Calculated properties

Compound & Symmetry & Theory & Formation energy [eV per atom] \\
\hline
tetragonal SrPt$_2$InSn & P4/nmm & r²SCAN & -0.84 \\
trigonal KLiSbCl$_6$ & P$\bar{3}$1c & r2SCAN+rVV10 & -1.51 \\
tetragonal Co$_3$Pt$_4$Cu & P4/mmm & r²SCAN & -0.15 \\
orthorhombic Ag$_2$O(SeO$_4$) & Pnnm & r²SCAN & -0.38 \\